r2SCAN+SOC gives LaPrAg2O5 (Cm) a net magnetic moment μ of 0.14 Bohr magnetons per atom.
r2SCAN predicts that trigonal NbW4CN4 (#156) has a DOS within ~0.4 eV of E_F of 0.377 states/eV per atom.
PBEsol gives a film, in (110) orientation, of IrRh4 (slab thickness ca. 8 Å, Miller indices {210} in the underlying cubic lattice, Co substitution at the outermost Rh positions) a workfunction of 4.62 eV.
LDA predicts that the (110) facet of orthorhombic dimolybdenum carbide (Mo2C) (#58) (slab thickness = 10.4 Å) (remark: doubtful: it includes the strain energy of another functional's geometry) has an E_surf of 3.40 J/m^2.
MACE-MPA-0 (machine-learned potential) predicts that a titanium atom occupying a tantalum lattice site (Ti_Ta) in hexagonal TaNb2AlB8 (#191) (substitution level 1/4) has a substitutional energy of -1.41 eV.
r2SCAN predicts that a neutral In-on-S antisite (site 4 of 4) in Nb6InS8 (P3) (30-atom cell, from the pure elements) has an energy of formation of 3.89 eV.
r2SCAN predicts that rhombohedral Mg3CdPt6Si2 (#160) (remark: doubtful: the average over energy may be far from the value at the Fermi level itself, and can even change the other way) has a DOS within ~0.4 eV of E_F of 0.246 states/eV per atom.
LDA gives the (11-20) facet of rhombohedral BaSrSbI (#160) (slab thickness = 4.9 Å) an E_surf of 0.60 J/m^2.
r2SCAN+D3(BJ)-ATM predicts that a nanosheet of trigonal Li2RuBr6 (#162) (1L) has a spin polarization ratio near the Fermi energy of -100 % and a maximum atom-resolved spin moment of 1.471 μ_B.
PBEsol gives the (110) surface of Rb2CuCl2Br2 (Cmce) (9.8 Å film) (remark: doubtful) a net magnetic moment μ of 0.14 Bohr magnetons per atom.
HSE06+D3(BJ) predicts that Pb substituting for Bi (5-fold site) in BiAt (C2/m) (1 in 12) has a calculated largest energy gap near the Fermi level of 0.290 eV, a calculated ε(lowest unoccupied) − ε(highest occupied) of 0.081 eV and a maximum atom-resolved spin moment of 0.229 μ_B.
LAK predicts that orthorhombic MgNi6As2P2 (#38) (remark: doubtful: it includes the strain energy of another functional's geometry) has a ΔE_mix vs. P-6m2 MgNi6As4 and P-6m2 MgNi6P4 of -4.765 meV atom⁻¹.